r²SCAN predicts that a Heusler MgNi$_2$In(111) slab (Mg-terminated, with Ni beneath and, on the other side, Ni-terminated, with In beneath) has a surface energy averaged over both terminations of 1.51 J m⁻² and a directionally averaged mean tensile surface stress f of 1.4 N/m.
r²SCAN predicts that a NaLi$_2$Ru$_6$O$_{12}$(11$\bar{2}$0) slab (P$\bar{6}$, No. 174) (terminated by NaLi (out of NaLi$_2$), with O beneath and, on the other side, terminated by Li (out of NaLi$_2$), with O beneath) has a surface energy averaged over both terminations of 1.40 J m⁻² and a directionally averaged mean tensile surface stress f of -0.3 N/m.
r²SCAN predicts that a SrNi$_2$As$_2$(001) slab (I4/mmm, No. 139) (Sr-terminated, with As beneath and, on the other side, As-terminated, with 2 Ni beneath) has a surface energy averaged over both terminations of 0.86 J m⁻² and a directionally averaged mean tensile surface stress f of 0.4 N/m.
r²SCAN gives a Nb$_6$Sn$_5$(001) slab (Immm, No. 71) (Nb-terminated, with Sn beneath and, on the other side, terminated by 2 Sn, with 2 Nb beneath) a surface energy averaged over both terminations of 1.63 J m⁻² and a directionally averaged mean tensile surface stress f of 1.4 N/m.
r2SCAN+rVV10 predicts that a HoZrSb(101) slab (I4/mmm, No. 139) (terminated by half a layer of Ho, with Zr beneath and, on the other side, terminated by half a layer of Ho, with Sb beneath) has a surface energy averaged over both terminations of 1.66 J m⁻² and a directionally averaged mean tensile surface stress f of 1.2 N/m.
r²SCAN gives a NaAg$_3$O$_2$(011) slab (Ibam, No. 72) (terminated by half a layer of Na, with O beneath) a surface energy averaged over both terminations of 0.87 J m⁻², an unoccupied surface-state depth (E$_c$ − E$_{ss}$) of 0.47 eV and a directionally averaged mean tensile surface stress f of 1.0 N/m.
r²SCAN predicts that an YNiC$_2$(011) slab (Amm2, No. 38) (Y-terminated, with C beneath and, on the other side, Ni-terminated, with C beneath) has a surface energy averaged over both terminations of 2.07 J m⁻² and a directionally averaged mean tensile surface stress f of 1.2 N/m.
r²SCAN gives a L12 Fe$_3$Pt(110) slab (Pm$\bar{3}$m, No. 221) (FePt-terminated, with 2 Fe beneath and, on the other side, terminated by 2 Fe, with FePt beneath) a surface energy averaged over both terminations of 2.15 J m⁻² and a directionally averaged mean tensile surface stress f of 0.9 N/m.